Computed values

LaAgAuGe2 (I-4m2) by r2SCAN => modulus of rigidity 44.9 GPa, Young's modulus E 116 GPa, Poisson's ratio σ 0.30, mass density 9.38 g/cm3, bulk modulus under hydrostatic loading 94.4 GPa, universal anisotropic index 0.28
Cs2Ca3Cl8 (C2/m) by r2SCAN+rVV10 => mean atomic volume 35 Å^3/atom
SnGeSb2 (R-3m) by r2SCAN+rVV10 => Sn 5s contribution to N(EF) in states per eV per Sn atom 0.084, Sn 5p contribution to N(EF) in states per eV per Sn atom 0.27, Ge 4s contribution to N(EF) in states per eV per Ge atom 0.10, Ge 4p contribution to N(EF) in states per eV per Ge atom 0.23, Sb 5s contribution to N(EF) in states per eV per Sb atom 0.035, Sb 5p contribution to N(EF) in states per eV per Sb atom 0.45
MgHfCo2 (Fm-3m) by r2SCAN => optical reflectivity R at 450 nm 50 %, optical reflectivity R at 550 nm 49 %, optical reflectivity R at 633 nm 51 %, optical reflectivity R at 650 nm 51 %
CrB-type strontium monosilicide by r2SCAN => reflectance dip wavelength 460 nm, dip reflectivity R_dip 37 %
SrPdGa2Ge (Cmcm) by r2SCAN => ε″ (interband, 3 eV) 12, ε″ (interband, 5 eV) 6.5
Ba2CuPO (P2_1/m) by r2SCAN shifted to the HSE06 gap => calculated energy difference ΔE (absorption onset minus band gap) 0.08 eV, photon energy hν at the 10 per micron onset of direct absorption 2.17 eV, direct contribution to the absorption coefficient at 589 nm 5.4 per μm, theoretical maximum power conversion efficiency of a 0.5 μm thick solar cell from direct absorption 30.7 %
C17H14BrNO4 (P-1) by r2SCAN with spin–orbit coupling => spin splitting ΔEVB 0.00 meV, linear-in-k valence-band spin-splitting parameter 0.00 eV Å, spin splitting of the conduction band 0.00 meV, conduction-band spin-splitting coefficient α 0.00 eV Å
α-arsenic telluride by HSE06 => calculated minimum vertical gap between the valence and conduction bands 0.88 eV, calculated band gap including spin-orbit coupling 0.58 eV, calculated direct gap Eg,dir with spin-orbit coupling included 0.66 eV [measured: band gap 1.0 eV (monoclinic, 0 K)]
LaSc2Zn3 (P4/mmm) by r2SCAN => CIE 1976 lightness 78, colour parameter a* -1, b* -3, chroma (C*ab) 3
PrNiGe3 (Cmmm) by r2SCAN => Pr 5d contribution to N(EF) in states per eV per Pr atom 0.43, Ni 3d contribution to N(EF) in states per eV per Ni atom 0.34, Ge 4s contribution to N(EF) in states per eV per Ge atom 0.019, Ge 4p contribution to N(EF) in states per eV per Ge atom 0.16
W(PO4)F (C2/c) by r2SCAN+U => bulk/shear modulus ratio 2.81, vl 4.22 km s⁻¹, transverse speed of sound 2.08 km s⁻¹, mean sound velocity vm 2.33 km s⁻¹, Debye temperature 292 K, minimum lattice thermal conductivity 0.82 W/(m·K)
Ba3P2S8 (R-3m) by HSE06 => calculated Eg 2.7 eV
ScNiIn2 (Cmcm) by r2SCAN => shortest Ni–In distance 2.61 Å, shortest Sc–Ni distance 2.78 Å
MnFe4IrSi2 (P-4m2) by r2SCAN => maximum ρλ over the transport axes 16.0 ×10⁻¹⁶ Ω m², spin polarization of the current 60 %
Ag2ZnSiO4 (Pc) by r2SCAN => energy separation between the two highest valence bands 0.00 eV
TlI (Fm-3m) by HSE06 => calculated minimum vertical gap between the valence and conduction bands 2.59 eV, calculated band gap including spin-orbit coupling 2.22 eV, calculated direct gap Eg,dir with spin-orbit coupling included 2.22 eV [measured: TlI (Cmcm): band gap 2.8 eV]
Cs2N2Te (R-3m) by r2SCAN+rVV10 => energy above hull (E_hull) 0.0 meV atom⁻¹, cohesive energy of the solid 3.54 eV per atom, mass density 4.03 g/cm3, formation energy per atom including spin-orbit coupling -0.805 eV per atom
LaRhPt4 (Cmmm) by r2SCAN => ε″ (interband, 3 eV) 15, ε″ (interband, 5 eV) 7.7
Cs2Hg6S7 (P4_2nm) by r2SCAN+rVV10 => energy above hull (E_hull) 5 meV atom⁻¹, cohesive energy of the solid 2.38 eV per atom, mass density 6.87 g/cm3, formation energy per atom including spin-orbit coupling -0.552 eV per atom [measured: density 6.789 g/cm³ (tetragonal, 215 K, calculated from X-ray cell)]
Pd6In2H (Fm-3m) by r2SCAN => average atomic basin volume of palladium from Bader analysis 16.2 Å3, average atomic basin volume of indium from Bader analysis 14.8 Å3, average atomic basin volume of hydrogen from Bader analysis 2.9 Å3
Hf2GaBi3 (P-4m2) by r2SCAN => absorption cross section per unit volume of a small sphere in water from 400 to 700 nm 9.6 μm²/μm³, absorption cross section per unit volume of a small sphere in water from 700 to 1350 nm 5.3 μm²/μm³
MgFe2Pd9 (P4/mmm) by r2SCAN => E_f -0.3 eV per atom
La4GaBiN (Cmcm) by r2SCAN+rVV10 => absorption cross section per unit volume of a small sphere in water from 400 to 700 nm 18 μm²/μm³, absorption cross section per unit volume of a small sphere in water from 700 to 1350 nm 7.1 μm²/μm³